Computed values

| Crystal | Space group | Case | Functional | Remark | Result |
|---|---|---|---|---|---|
| gas-phase reaction Al(CH3O)I2 → AlHI2 + HCHO | - | - | CCSD(T)//PBE0-D3(BJ) | not checked against measurements | ΔH_rxn at 298 K 215.5 kJ/mol |
| wet-chemical Si-H bond oxidation by aqueous Cl2 in a SiH(SiH3)2-H cluster representing silicon | - | 3 additional explicit water molecules, 1 M etchant, single-step oxidation | r²SCAN-D4/SMD//B3LYP-D4 | this method missed its lab check | G(reactant complex) − G(separated reactants) at 25 °C 29.9 kJ/mol; Gibbs energy of the transition state relative to the separated reactants (Si-O forms, H-Cl forms, Si-H breaks, Cl-Cl breaks and 2 H transfers, 25 °C) 43.5 kJ/mol; G_rel of the product complex (25 °C, reference: infinitely separated reactants) -283.0 kJ/mol |
| non-crystalline Al3O3N | - | reaction Al-O + H2O → Al-OH + H-O of one molecule with one Al-O bond, one site selected as typical, initial bond length 1.72 Å, attacked Al linked to 3 O and 1 N, leaving-group O to 3 Al at 109° and 144° to the bond being broken | r²SCAN+rVV10 | a learned potential made the glass; other bonds change too; the attacked bond doesn't fully break; includes a lasting rearrangement of the glass | ΔE_ZPE for the reaction (starting from the free gas and the empty glass) 0.17 eV |
| the gas-phase ion-pair formation e⁻ + BCl2(NEtMe) → BCl(NEtMe)⁺ + Cl⁻ + e⁻ | - | - | B2GP-PLYP-D3(BJ)//ωB97X-D3(BJ) | not checked against measurements | reaction threshold energy from thermochemistry at 0 K 7.78 eV |
| hexagonal SiC (silicon carbide) | P6_3mc, No. 186 | 3SSF (5,3) on (0001), 4H polytype, Zhdanov notation read towards the Si face | HSE06 on r²SCAN geometries | not checked against measurements | planar fault energy 7.5 mJ/m² |
| amorphous Ga-Zn oxide (Ga:Zn = 2:1) | - | Ga atom (with a share of the trapped electrons; neighbours O at 1.89, 1.95, 2.00 and 2.02 Å; nearest metal Ga at 2.57 Å; 1.74 Å from the defect) at an O vacancy (charge 0; the missing O was bonded to 3 Ga; nearest metals Ga at 1.6 Å, Ga at 1.7 Å, Ga at 2.4 Å, Ga at 2.8 Å and Zn at 3.1 Å) | HSE06 on r²SCAN geometries | such values missed their lab check; a learned potential made the glass; includes a lasting rearrangement of the glass | ⁷¹Ga quadrupole coupling C_Q (eQV_zz/h) 19.0 MHz; asymmetry parameter η of the electric field gradient tensor 0.25 |
| cubic Ir (iridium) | Fm-3m, No. 225 | free-standing (111) slab, 1.11 nm thick,, 5 atomic planes, ordered array of 7.8 N adatoms per nm² on the upper surface, at 300 K, current flow in the [1-21] direction | r2SCAN | not checked against measurements; the adsorbed layer is unstable against desorbing as molecules | conductance per unit width in the ballistic limit 21.7 G₀/nm; Sharvin conductance per unit area 1.51 ×10¹⁵ S/m²; ratio of ballistic conductance per cross-sectional area to that of the bulk 0.760; electrical conductivity normalized to the bulk value for the same constant relaxation time 0.513 |
| gas-phase reaction Si(OCH3)3(CH2CH2CH3) + Si(NH2)4 → Si(NH2)(OCH3)2(CH2CH2CH3) + Si(NH2)3(OCH3) | - | second reactant: a molecular model of an amino group; surface modeled: silicon nitride | PBE0-D3(BJ)//ωB97X-D3(BJ) | not checked against measurements; a lower saddle may exist | singlet TS enthalpy at 298 K with respect to the isolated reactants (step 1 of 2) 67.1 kJ/mol |